First-principles data

formula  symmetry  system  functional  remark  result
Ca$_{2}$LaZn$_{3}$  No. 123  -  GGA-PBEsol  -  formation energy -0.2 eV/atom
Cu$_{2}$NiAsS$_{4}$  No. 121  (100) slab, d$_{slab}$ = 5.2 Å  HISS  doubtful: it includes the strain energy of another functional's geometry  surface energy 0.3 J/m2